First-principles data

Ag2CuIn2 in No. 12 by GGA-PBEsol => formation energy 0.02 eV/atom
Zr3AlO in No. 63 by r²SCAN => formation energy -1.43 eV/atom